formula & space group & case & functional & cleavage energy E$_{cl}$ [J m⁻²] \\
\hline
Pd2S3 & Pmmn & sheet, 1 layer & vdW-DF-cx & 0.33 \\
ordered MoS$_{1.5}$Te$_{0.5}$ & Pmc2$_1$ & two-dimensional (2D) nanosheet, layer count 2 & rVV10 & 0.53 \\
PbZnO$_2$ & P4mm & two-dimensional (2D) nanosheet, layer count 2 & LDA & 0.23 \\
MnCoO$_4$ & C2/m & two-dimensional (2D) nanosheet, number of layers: 1 & rVV10 & 0.57 \\
TeP$_2$O$_6$F$_2$ & P$\bar{3}$ & two-dimensional (2D) nanosheet, number of layers: 1 & r2SCAN+D3(BJ) & 0.19 \\
Ga4Se3S & Pmc21 & sheet, 2 layers & HSE06+D3 & 0.20 \\
Na2PdCl6 & R-3 & sheet, 2 layers & HSE06+D3 & 0.19 \\
ordered Sb$_2$Se$_{1.5}$Te$_{1.5}$ & Cm & two-dimensional (2D) nanosheet, layer count 2 & r2SCAN+D3(BJ) & 0.33 \\
InGaS2 & Cm & sheet, 1 layer & PET-OMat-S+D3(BJ) (machine-learned potential) & 0.42 \\
CrGe$_2$F$_6$ & P$\bar{1}$ & two-dimensional (2D) nanosheet, number of layers: 1 & r2SCAN+rVV10 & 0.21 \\
Mg$_2$NiBr$_6$ & C2/m & two-dimensional (2D) nanosheet, layer count 2 & r2SCAN+rVV10 & 0.21 \\
CaTlSCl & R3m & two-dimensional (2D) nanosheet, layer count 3 & rev-vdW-DF2 & 0.58 \\
Bi$_2$Sb$_4$STe$_8$ & Cm & two-dimensional (2D) nanosheet, number of layers: 1 & rVV10 & 0.42 \\
At$_2$Br & C2 & two-dimensional (2D) nanosheet, number of layers: 1 & rVV10 & 0.31 \\
HfTiSe$_3$Te & Pm & two-dimensional (2D) nanosheet, number of layers: 1 & r2SCAN+D3(BJ) & 0.36 \\
ordered GaSe$_{0.5}$S$_{0.5}$ & R3m & two-dimensional (2D) nanosheet, number of layers: 1 & LDA & 0.14 \\